Calculated properties

compound; case; theory; remark; result
hydrogen-passivated Ge(100)-2×1 surface with one hydrogen atom on each dimer atom; "etch step (*Ge)2GeF2 + H2O(g) → (*Ge)GeF2(OH) + *GeH (H2O breaking the Ge-Ge back bond; once the site has reacted with 1 HF), 1.28 nm² cell"; r2SCAN+rVV10; this method missed its lab check on barriers; "ΔE‡ relative to the adsorbed reactants 1.59 eV; transition state energy E_TS referenced to the free reactants 1.21 eV; ΔE‡_rev 1.01 eV; effective barrier (largest energy rise from an earlier to a later state along the pathway) 1.59 eV"
Si(100)-(2×1), with one Cl on each dimer atom; reaction AsH3 → AsH2* + H* (opening one of the surface's Si-Si bonds), 1.18 nm² cell; rev-vdW-DF2//r2SCAN+rVV10; r2SCAN+rVV10 missed its lab check on barriers; "transition-state energy relative to the adsorbed state 1.93 eV; ΔE_TS (vs. separated reactants) 1.79 eV"